First-principles data

Task: estimate the optB88-vdW//rev-vdW-DF2 result for the reaction Rh(acac)(cod)* → Rh(cod)* + acac* on Rh(211) precovered with 7.9 O per nm² (1.78 nm² cell, acac: acetylacetonate, cod: 1,5-cyclooctadiene) (remark: the same calculation in rev-vdW-DF2 missed its lab check on clean surfaces' barriers; any barrier to entering the layer is left out; only an estimate, as no saddle converged).
Answer: apparent activation energy relative to the gas-phase reactant -1.51 eV

Task: estimate the r2SCAN on HSE06 geometries result for Ti_{Si}-P_{Si} in 4H-SiC [P6₃mc, #186] (4H polytype, charge 0, spin 1/2, on the quasi-cubic site of Si and the quasi-cubic site of Si, about C1 symmetry, nucleus: C with 3 Si at 1.84 to 1.85 Å and 1 Ti at 2.11 Å, 2.11 Å from the atom with the most spin) (remark: in a test radical the isotropic part was over 25% off the all-electron value).
Answer: ¹³C Fermi contact term a -11.4 MHz and dipolar part of the ¹³C hyperfine interaction, (A∥ − A_iso)/2 -0.74 MHz

Q: What does HSE06 ΔSCF on r2SCAN+rVV10 geometries give for an F atom (bonded to Si of the surface; F-surface Si 1.57 Å) of the adsorbed product of the step WF5* → WF4* + F* (earlier: WF6 dissociates at its bond to F) on clean β-Si₃N₄(0001) surface (adsorption density 0.67 nm⁻²) (remark: its lab check passed, but had no case like this; the surface is metastable, as it has a lower form; the product may have lower forms)?
A: The BE(F 1s) relative to E_vac of the surface prior to adsorption (single-line experimental calibration) is 690.73 eV.

Task: estimate the r2SCAN result for S diffusion along the Σ5 (001) twist grain boundary in fcc Cu (remark: this method missed its lab check; may depend on the cell's width).
Answer: diffusion activation energy along [310], including any defect formation 0.68 eV, diffusion activation energy along [1̄30], including any defect formation 0.68 eV, activation energy in the easiest direction minus the bulk value -0.79 eV and ΔQ + E_seg for the direction of lowest activation energy, with ΔQ = Qgb − Q_bulk -1.49 eV

Q: What does r2SCAN give for a Ga atom (bonded to 4 O; 2.84 Å from the defect) at an O vacancy (charge +2; the missing O was bonded to 3 Ga; nearest metals Ga at 2.4 Å, Ga at 2.7 Å, Ga at 2.8 Å, Ga at 3.0 Å and Ga at 3.0 Å) in amorphous Ga₂O₃ (remark: not checked against measurements; a learned potential made the glass; without the cell's charged background, about 0.2 eV higher per unit of positive charge; with the core hole its sign may differ)?
A: The initial-state Ga 1s binding energy relative to the average for gallium in the defect-free film is -0.01 eV and the initial-state gallium 1s core-electron binding energy minus that of the same atom without the defect is 0.26 eV.

Task: estimate the r2SCAN+rVV10//rev-vdW-DF2 result for the surface reaction AlClI* → AlCl* + I* on aluminum-terminated D023-ZrAl₃(110) (remark: this method puts whole depositions too far uphill).
Answer: reaction energy relative to isolated adsorbed species, without coadsorbate interactions -0.04 eV

Q: What does optB88-vdW//rev-vdW-DF2 give for PF₃-precovered (3.0 nm⁻²), Si-terminated Mo₃Si(110) with adsorbed Si₂Cl₆ (1.35 nm² surface supercell) (remark: the same calculation in rev-vdW-DF2 missed its lab check on clean surfaces; it binds differently on the clean surface)?
A: The ΔE_ads relative to the clean surface (positive = weaker adsorption) is -0.12 eV.

Task: estimate the r2SCAN result for an O vacancy holding one H (charge 0; as H on metal; the missing O was bonded to 2 Ga and 1 Zn; nearest metals Ga at 1.6 Å, Zn at 2.1 Å, Ga at 2.8 Å, Ga at 3.1 Å and Ga at 3.2 Å) in a-Ga-Zn-O (cation ratio Ga:Zn = 5:1) (remark: not checked against measurements; a learned potential made the glass; this form is never the stable one in HSE06).
Answer: root-mean-square width of the entire electron spin resonance spectrum arising from indium, gallium and hydrogen hyperfine interactions 154.8 mT, standard deviation of the full EPR spectrum due to In, Ga and H hyperfine splittings excluding the largest-contributing nucleus 8.1 mT and fractional spin participation ratio in a supercell of approximately 170 atoms 0.028

Q: What does r2SCAN give for La on Zr's site next to interstitial H in ZrSiO4 [I41/amd] (charge 0, C1 symmetry)?
A: The H–O bond length at the defect (96-site supercell, single k-point) is 0.997 Å, the H···O separation between the defect's hydrogen atom and the nearest acceptor it points towards in the 96-site cell with a single k-point is 1.822 Å and the net spin magnetic moment is 0 Bohr magnetons.

Q: What does ωB97X-D3(BJ) give for gaseous Re(CH3CH(CH3)O)F5?
A: The dipole moment μ is 6.11 D.

Task: estimate the ωB97M-V//ωB97X-D3(BJ) result for the gas-phase ligand exchange SiCl2(CH2CH3)2 + Zn(C2H5)2 → SiCl(CH2CH3)3 + Zn(C2H5)Cl (remark: not checked against measurements).
Answer: enthalpic barrier at 298 K from infinitely separated reactants along the singlet reaction path 110.4 kJ mol⁻¹

Q: What does LAK on r2SCAN geometries give for ZnSe (F-43m) with P on 3.12% of the Se sites (6.9×10²⁰ cm⁻³) (periodic array of neutral dopants, at the undoped r2SCAN lattice, no spin-orbit coupling) (remark: the same calculation in HSE06 missed its lab check)?
A: The calculated dopant-induced band-gap change ΔEg between host-derived band edges is -0.053 eV.

Q: What does BEEF-vdW on rescaled rev-vdW-DF2 geometries give for one Ir atom filling a single W vacancy 1.2 Å beneath the Si-terminated (112) facet of tetragonal-phase WSi₂ (remark: the same calculation in rev-vdW-DF2 missed its lab check on pure metals)?
A: The energy to replace one tungsten atom with iridium using the elemental solids as reservoirs is -0.60 eV and the ΔE_seg (this site minus the equivalent site at 5.1 Å depth) is -0.70 eV.

Q: What does HSE06 on r2SCAN+rVV10 geometries give for wurtzite GaN alloyed with Li and Zr at 8.33% and 16.7% of the cation sites, respectively (unstressed, one Ga₃₆Zr₈Li₄N₄₈ SQS, +P to −P along the lowest unconstrained path located, 48 f.u. switched)?
A: The calculated VBM–CBM gap (at the transition state) is 2.37 eV.

Task: estimate the RPBE//r2SCAN+rVV10 result for the reaction Sr* + 2 F* + CO(g) → Sr vacancy + SrF2(CO)(g) at a top Sr atom (originally bonded to 7 F) on (111) SrF₂ surface (surface unit cell of 1.29 nm²) (remark: not checked against measurements).
Answer: energy of the overall reaction per atom removed 4.85 eV

Q: What does HSE06 give for Zr on Al's site next to interstitial H in alpha-Al2O3 [R-3c] (charge -1, spin 1/2, about C1 symmetry, nucleus: Zr with 1 H at 1.77 Å and 6 O at 2.07 to 2.22 Å, part of the defect and with the most spin) (remark: hardly checked against measurements for such a metal; the orbital term is left out, and may be large; the isotropic part lacks core polarization)?
A: The ⁹¹Zr dipolar hyperfine term T (A∥ = a_iso + 2T) is 25.0 MHz.

Q: What does DD-PBE0 on HSE06 geometries give for vanadium (V, which isn't a vacancy) on Hf's site in HfSiO4 [I41/amd] (charge -2, spin 3/2, about C2v symmetry, nucleus: V with 6 O at 2.12 to 2.22 Å, part of the defect and with the most spin)?
A: The atomic spin population (Voronoi partitioning) is 2.735 electrons.

Task: estimate the HSE06 on r2SCAN geometries result for an O atom (of a hydroxyl; neighbours Zn at 1.96 Å (which has 4 O), In at 2.30 Å (6 O), In at 2.30 Å (5 O); H at 0.975 Å; 0.98 Å from the defect) at interstitial H (charge +1; as a hydroxyl; nearest metals In at 2.6 Å, Zn at 2.6 Å, In at 2.7 Å, In at 2.7 Å and In at 3.0 Å) in amorphous In-Zn oxide (In:Zn = 2:1) (remark: such values missed their lab check; a learned potential made the glass; includes a lasting rearrangement of the glass).
Answer: NQCC C_Q for ¹⁷O -5.69 MHz and ηQ 0.23

Q: What does PBEsol give for the band of the symmetric N-C stretch of CH2 bonded to C and N (mixed with the C-C stretch of CH3 bonded to C; rock of CH3 bonded to C; the higher in wavenumber of 2 such; one mode per cell) at the reacting site after the step Si-H* + Hf(NEt2)4 → Si-Hf(NEt2)3* + HNEt2 on Si(100)-(2×1):H with one H bonded to each Si of every dimer (1.2 nm² supercell) (remark: the product may have lower forms)?
A: The wave number (harmonic) is 866 cm-1.

Task: estimate the HISS result for Oᵢ-Zr_{Si} in α-quartz SiO₂ (total magnetic moment 1 μB for q = +1 and 0 μB for q = 0) (remark: it has rearranged away from the named sites; such values missed their lab check).
Answer: relaxation energy in charge state +1, from the equilibrium geometry of charge state 0 2.13 eV and relaxation energy in charge state 0, from the equilibrium geometry of charge state +1 3.04 eV

Task: estimate the r2SCAN+rVV10//rev-vdW-DF2 result for Ir(CH₂CHCH₂)(CO)₃(a) → Ir(CO)₃(a) + CH₂CHCH₂(a) on the iridium (100) surface (remark: this method puts whole depositions too far uphill).
Answer: reaction energy relative to isolated adsorbed species, without coadsorbate interactions -0.53 eV

Q: What does RPBE//r2SCAN+rVV10 give for a neutral Al atom on Si's site in Br/Si(001)-(2×1) (surface cell area 2.36 nm²) (remark: r2SCAN+rVV10 missed its lab check)?
A: The ΔE_seg (L9 → L1, surface layer), <0 favourable is -0.76 eV, the segregation energy from layer 9 to layer 2, negative if favorable is -0.08 eV, the E(layer 3, between dimer rows) − E(layer 9) is -0.26 eV, the E(layer 3, under a dimer row) − E(layer 9) is 0.06 eV, the E_seg(9→4), inter-row site, negative = favourable is -0.16 eV and the segregation energy to the 4th atomic layer from the 9th, under a dimer row (negative = energetically favored) is 0.06 eV.

Task: estimate the HSE06 ΔSCF result for an O atom (bonded to 2 Si at 1.62 to 1.68 Å with an angle of 118°; 3.1 Å from the defect's centre; 4.0 Å into the amorphous SiO2 from the interface at the Si face (0001) of 4H-SiC) at interstitial H (charge +1; 1.4 Å into the amorphous SiO2 from the interface at the Si face (0001) of 4H-SiC) in a stack of nitrided SiO₂ on the (0001) and (000-1) faces of 4H-SiC (remark: atoms' shifts narrowly missed their lab check; one small model of the interface).
Answer: core-level shift (CLS) of O 1s from its mean binding energy inside the pristine (defect-free) amorphous SiO₂ 0.79 eV

Task: estimate the r2SCAN result for BP (space group F-43m) doped with C to 1.3×10²¹ cm⁻³ (3.12% substitution of P) (neutral dopants arranged periodically, cell fixed to the undoped r2SCAN cell) (remark: not checked against measurements).
Answer: average relative change in lattice parameter for an unconstrained cell -0.501 %, linear lattice strain per unit dopant concentration -3.74 Å3 and calculated energy gap change attributable purely to doping-induced lattice strain -0.021 eV